Computed values

Li2PbGeS4 in I-4, on the lattice of Li2PbGeSe4 by PBEsol -> average nearest-neighbor distance 2.441 Å, S-site bond length averaged over the 4 nearest neighbours 2.623 Å
orthorhombic Al6NbTi in Cmmm, -1.5% [100] uniaxial strain, lateral dimensions fixed by r2SCAN -> computed electronic band gap 0.00 eV